crystal  space group  system  experiment  method  result
FeVF6  Fm-3m  -  -  r²SCAN+U  mass density 3.18 g/cc
AuCdSn3  R3m  -  -  r2SCAN  mass density 7.72 g/cc; ΔE vs. competing phases 93 meV per atom; cohesive energy (E_coh) 2.88 eV atom⁻¹; Fermi-level density of states 0.28 per eV per atom
K2SrCr2O8  R-3m  -  -  r2SCAN  mass density 3.42 g/cc; ΔE vs. competing phases -10 meV per atom; cohesive energy (E_coh) 4.90 eV atom⁻¹
SrI2·H2O  Pnma  -  -  r²SCAN+rVV10  mass density 4.45 g/cc; ΔE vs. competing phases -21 meV per atom; cohesive energy (E_coh) 3.62 eV atom⁻¹
AlMoO3  R32  -  -  r²SCAN+U  mass density 5.49 g/cc
Y3Cu2Al7  R-3m  -  -  r2SCAN  mass density 4.41 g/cc; ΔE vs. competing phases -8 meV per atom; cohesive energy (E_coh) 4.31 eV atom⁻¹; Fermi-level density of states 0.40 per eV per atom
Y2NiSi2  Amm2  -  -  r2SCAN  mass density 4.93 g/cc; cohesive energy (E_coh) 5.28 eV atom⁻¹; Fermi-level density of states 0.69 per eV per atom
Nd2Zn4Ga2As7  P-3m1  -  -  r2SCAN  mass density 5.86 g/cc; Fermi-level density of states 0.175 per eV per atom
LuCoAl  R-3m  spin-unpolarized  -  r2SCAN  mass density 8.87 g/cc; cohesive energy (E_coh) 4.55 eV atom⁻¹; Fermi-level density of states 0.646 per eV per atom
CoF3  P1  -  CoF3 (hexagonal, R-3c): density 3.88 g/cm³  r²SCAN+U  mass density 3.27 g/cc; ΔE vs. competing phases 20 meV per atom
Pr3Mg3Cu2Ag  P-62m  -  -  PBE  mass density 5.57 g/cc; Fermi-level density of states 0.99 per eV per atom
Ni2GeF8  C2/m  -  -  r²SCAN+rVV10  mass density 4.10 g/cc; ΔE vs. competing phases 159 meV per atom; cohesive energy (E_coh) 4.23 eV atom⁻¹
CaHfTa2N5  Cmcm  spin-unpolarized  -  PBE  mass density 9.90 g/cc; cohesive energy (E_coh) 6.98 eV atom⁻¹; Fermi-level density of states 0.14 per eV per atom
RbBiOF2  P4/nmm  -  -  r2SCAN  mass density 6.67 g/cc; cohesive energy (E_coh) 3.81 eV atom⁻¹
HfNi4B4  P42/nmc  spin-unpolarized  -  r2SCAN  mass density 9.05 g/cc; cohesive energy (E_coh) 5.95 eV atom⁻¹; Fermi-level density of states 0.44 per eV per atom
Ni3MoO6  C2  -  -  r²SCAN+U  mass density 5.54 g/cc